Q: What does optB88-vdW give for CuInCl4 (C2/m, #12)?
A: The lowest optical phonon at the zone centre (negative if imaginary) is 10.84 cm⁻¹.

Task: estimate the hybrid DFT (HSE06) result for Y3Se4 (R-3m, #166).
Answer: density of states within about 0.2 eV of the Fermi level 0.237 states/eV per atom

Q: What does hybrid DFT (HSE06) give for BaYMn2O6 (P4/mmm, #123)?
A: The computed band gap is 0.0 eV.

Task: estimate the PBEsol+SOC result for CrNi2Rh (P4/mmm, #123).
Answer: magnetic moment 0.4 μB/atom

Q: What does DFT (r2SCAN) give for a 2D slab of WMo2S6 (isotropic in-plane strain of +3%)?
A: The electron affinity is 4.9 eV.

Task: estimate the DFT (r2SCAN) result for Mn2IrAl2B2 (Cmmm, #65).
Answer: magnetic moment 0.5 μB/atom

Task: estimate the DFT (PBEsol) result for CsHgAlP2 (C2/m, #12).
Answer: computed smallest direct gap 0.745 eV

Q: What does PBE0-1/3 give for Cd3HgTe4 (Amm2) (remark: doubtful: it includes the strain energy of another functional's geometry)?
A: The energy relative to the I-42m order is -0.136 meV/atom.